formula  space group  theory  hole effective mass at 6° from the b axis [m_0]  mh at 9° to the (100) plane normal [m_0]
C12H16BrFN2Pd  P-1  r2SCAN+rVV10  7.9  26